Computed values

Calculations on HgCs2Se2 (Pbam) with DFT (PBEsol) yield a frequency of the lowest Γ-point optical mode (negative values denote imaginary frequencies) of 27.66 cm^-1, a mean electronic dielectric constant ε_∞ of 4.284 and a polarization-averaged long-wavelength refractive index of 2.070.
With PET-OMat-S (machine-learned potential), we obtain for tausonite (strontium titanate) (+2% [001] uniaxial strain) a frequency of the lowest Γ-point optical mode (negative values denote imaginary frequencies) of -215.0 cm^-1.
With SevenNet-l3i5 (machine-learned potential), we obtain for 4H-zinc selenide a frequency of the lowest Γ-point optical mode (negative values denote imaginary frequencies) of 37.93 cm^-1.
Calculations on PbSnSi6 (P-42m) with GFN1-xTB (tight binding) yield a frequency of the lowest Γ-point optical mode (negative values denote imaginary frequencies) of 39.85 cm^-1.
With PET-OMat-S (machine-learned potential), we obtain for Cu2MnSn (Ama2) (remark: not the ground state) a frequency of the lowest Γ-point optical mode (negative values denote imaginary frequencies) of 63.53 cm^-1.
With PET-OMat-S (machine-learned potential), we obtain for AlIn4Sb4As (Imm2) a frequency of the lowest Γ-point optical mode (negative values denote imaginary frequencies) of 33.52 cm^-1.
Calculations on CuGaSSe (Pmm2) with DFT (PBEsol) yield a frequency of the lowest Γ-point optical mode (negative values denote imaginary frequencies) of 65.88 cm^-1.
Calculations on TiVO4 (I-4m2) with PET-OMat-S (machine-learned potential) yield a frequency of the lowest Γ-point optical mode (negative values denote imaginary frequencies) of 88.59 cm^-1.
Calculations on PbHfSrBaO6 (Pmm2) with MACE-MPA-0 (machine-learned potential) yield a frequency of the lowest Γ-point optical mode (negative values denote imaginary frequencies) of -95.38 cm^-1.
Calculations on wurtzite GaAs (P63mc) with DFT (PBEsol) yield a frequency of the lowest Γ-point optical mode (negative values denote imaginary frequencies) of 52.91 cm^-1.
With PET-MAD-S 1.6 (machine-learned potential), we obtain for Ge4S7Se (R3m) a frequency of the lowest Γ-point optical mode (negative values denote imaginary frequencies) of 82.00 cm^-1.
Calculations on KLuS2 (potassium lutetium sulfide) (R-3m) (external pressure of 2 GPa) with DFT (PBE) yield a frequency of the lowest Γ-point optical mode (negative values denote imaginary frequencies) of 103.0 cm^-1.
With r2SCAN meta-GGA, we obtain for SrSi2 (P6/mmm) a frequency of the lowest Γ-point optical mode (negative values denote imaginary frequencies) of -65.63 cm^-1.
With DFT (PBE), we obtain for MgO (Pm-3n) (-3% biaxial strain in the (001) plane, other dimensions held) a frequency of the lowest Γ-point optical mode (negative values denote imaginary frequencies) of 164.9 cm^-1 and a mean electronic dielectric constant ε_∞ of 2.575. In experiments on unstrained MgO (phase not stated), the electronic permittivity is 2.95 (optical frequencies).
Calculations on CuSrP (P6_3/mmc) with DFT (PBEsol) yield a frequency of the lowest Γ-point optical mode (negative values denote imaginary frequencies) of 97.73 cm^-1.
Calculations on RbCdF3 (rubidium cadmium fluoride) (Pm-3m) (keeping the RbZnF3 lattice) with DFT (PBEsol) yield a frequency of the lowest Γ-point optical mode (negative values denote imaginary frequencies) of -86.24 cm^-1, a mean electronic dielectric constant ε_∞ of 2.610, a polarization-averaged long-wavelength refractive index of 1.615 and a linear birefringence (e-ray index minus o-ray index) of 0.000.
Calculations on Zr2InYN4 (Cmmm) with PET-OMat-S (machine-learned potential) yield a frequency of the lowest Γ-point optical mode (negative values denote imaginary frequencies) of 102.7 cm^-1.
Calculations on YAgSeTe (R3m) with PET-OMat-S+D3(BJ) (machine-learned potential) yield a frequency of the lowest Γ-point optical mode (negative values denote imaginary frequencies) of 56.21 cm^-1.
Calculations on Zr3HfO8 (P-42m) (biaxial ε_∥ = -1%, (001) plane) with DFT (PBEsol) yield a frequency of the lowest Γ-point optical mode (negative values denote imaginary frequencies) of 103.1 cm^-1, a mean electronic dielectric constant ε_∞ of 5.472, a polarization-averaged long-wavelength refractive index of 2.339 and a linear birefringence (e-ray index minus o-ray index) of -0.096.
Calculations on Al3PAsSb (P3m1) (-1% uniaxial strain along [11-20]) with PET-OMAD-S+D3(BJ) (machine-learned potential) yield a frequency of the lowest Γ-point optical mode (negative values denote imaginary frequencies) of 48.87 cm^-1.
Calculations on Ga3P2As (P3m1) (keeping the In3P2As lattice) with GFN1-xTB (tight binding) yield a frequency of the lowest Γ-point optical mode (negative values denote imaginary frequencies) of 57.53 cm^-1.
With MACE-MPA-0 (machine-learned potential), we obtain for Ag2Ga2SeTe3 (Fmm2) a frequency of the lowest Γ-point optical mode (negative values denote imaginary frequencies) of -61.56 cm^-1.
Calculations on GeSi3 (R3m) (biaxial ε_∥ = +3%, (0001) plane) with GFN1-xTB (tight binding) yield a frequency of the lowest Γ-point optical mode (negative values denote imaginary frequencies) of 79.85 cm^-1.
Calculations on α-quartz SiO2 (P3121) (+1.5% biaxial strain in the (0001) plane) with DFT (PBEsol) yield a frequency of the lowest Γ-point optical mode (negative values denote imaginary frequencies) of 109.9 cm^-1.
Calculations on Ge7Si (P3m1) with PET-MAD-S 1.6 (machine-learned potential) yield a frequency of the lowest Γ-point optical mode (negative values denote imaginary frequencies) of 50.04 cm^-1.
With Tersoff (force field), we obtain for SiGe (P3m1) (biaxial ε_∥ = -1%, (10-10) plane) a frequency of the lowest Γ-point optical mode (negative values denote imaginary frequencies) of 102.5 cm^-1.
With vdW-DF-C09, we obtain for antifluorite lithium selenide a frequency of the lowest Γ-point optical mode (negative values denote imaginary frequencies) of 283.4 cm^-1.
With DFT (PBEsol), we obtain for Ta2AgCuO6 (R32) a frequency of the lowest Γ-point optical mode (negative values denote imaginary frequencies) of 53.49 cm^-1.
Calculations on Ni3PtFe (I4mm) with PET-OMat-S (machine-learned potential) yield a frequency of the lowest Γ-point optical mode (negative values denote imaginary frequencies) of 93.07 cm^-1.
Calculations on InScN2 (P3m1) with MACE-MPA-0 (machine-learned potential) yield a frequency of the lowest Γ-point optical mode (negative values denote imaginary frequencies) of 45.47 cm^-1.
Calculations on SnZnAg2H8 (P3m1) with PET-MAD-S 1.6 (machine-learned potential) yield a frequency of the lowest Γ-point optical mode (negative values denote imaginary frequencies) of -1018 cm^-1.
With PET-MAD-S 1.6 (machine-learned potential), we obtain for ZrCuCsN2 (P-4m2) a frequency of the lowest Γ-point optical mode (negative values denote imaginary frequencies) of 56.41 cm^-1.